La3 Lu1 O6 (space group Cm)
functional: GGA-PBEsol
remark: doubtful: the cell and its end members may not have kept one structure
energy of mixing from Lu2O3 and La2O3 in the P-3m1 structure: 28.11 meV/atom